crystal & symmetry & system & method & remark & result \\
\hline
HS$_2$Ta & R3m, No. 160 & P$_{S}$ defect (site 1 of 2), site fraction 1/14 & DD-RSH-CAM & - & calculated largest E$_g$ near the Fermi energy 1.681 eV; calculated occupied-unoccupied gap 0.478 eV; total magnetic moment per cell 0.999 μB; maximum atom-resolved spin moment 0.291 μB \\
Ba$_2$GaMg$_2$ & P$\bar{1}$, No. 2 & Al$_{Ga}$ defect, site fraction 1/6 & r2SCAN & - & a 7.106 Å; unit cell dimension b 7.110 Å; unit-cell edge length c 8.058 Å; average bond length at the dopant site (4 nearest neighbors) 2.940 Å; change in average atomic volume 0.601 % \\
CoFeNi$_2$(10$\bar{1}$0) slab & P$\bar{3}$m1, No. 164 & film 4.3 angstroms in thickness & r2SCAN & - & work function φ 4.9 eV \\
ordered YTe$_{0.5}$Se$_{0.5}$(1 1 0) slab & P4mm, No. 99 & film 14.5 angstroms in thickness & WC & doubtful: it includes the strain energy of another functional's geometry & E$_{surf}$ 0.5 J/m2 \\
BaRu2Ge2 & Fddd & (010) surface, 10.5 Å film & PBEsol & - & work function φ 3.9 eV \\
Al$_3$GaIn$_2$P$_6$ & Cm, No. 8 & - & HSE06 & doubtful: it includes the strain energy of another functional's geometry & mixing energy relative to InGa$_2$P$_3$ and InAl$_2$P$_3$ in the C2/m structure -3.149 meV/atom \\
Ti4W4C5 & R3m & V substituting for Ti (3-fold site), 1 in 8 & PET-MAD-S 1.6 (machine-learned potential) & - & energy of substitution 0.9 eV \\
Al$_2$C$_2$Ti$_3$W & P3m1, No. 156 & - & HSE03 & - & DOS near E$_F$ (about ±0.2 eV) 0.276 states/eV per atom \\
AlGe$_2$Pd$_7$ & I4/mmm, No. 139 & Ga$_{Ge}$ defect, site fraction 1/6 & PBEsol & - & energy of substitution -0.1 eV \\
Ag$_2$GeHgS$_2$Te$_2$ & C2, No. 5 & - & HSE06 & doubtful: it includes the strain energy of another functional's geometry & mixing energy relative to Ag$_2$HgGeTe$_4$ and Ag$_2$HgGeS$_4$ in the I$\bar{4}$ structure 27.75 meV/atom \\
B$_2$Fe$_2$N$_3$Y$_3$ & I4/mmm, No. 139 & - & HSE06 & - & calculated band gap 0.0 eV \\
Bi$_2$S$_2$Se & R$\bar{3}$m, No. 166 & ultrathin sheet, thickness of 2 layers & r²SCAN+D3(BJ) & - & calculated E$_g$^dir 1.180 eV \\
HgTl4S2 & P-1 & (100) surface, 7.8 Å film & r2SCAN & - & mean nearest-neighbour distance 2.867 Å; z$_{max}$ − z$_{min}$ of the slab's atomic positions 6.420 Å; minimum nearest-neighbour distance 2.756 Å \\
Ag$_2$InSn$_3$Zr$_2$ & Fmmm, No. 69 & - & r²SCAN+rVV10 & - & enthalpy of formation -0.3 eV/atom \\
GeSi$_5$ & P$\bar{6}$m2, No. 187 & neutral O$_{i}$ defect, 48-atom supercell & DD-RSH-CAM & - & calculated largest E$_g$ near the Fermi energy 0.768 eV; calculated occupied-unoccupied gap 0.768 eV \\
zircon-type LuVO4 & I41/amd & Ge substituting for V, 1 in 6 & r²SCAN+D3(BJ) & - & total magnetic moment per cell 1 μB; maximum atom-resolved spin moment 0.169 μB \\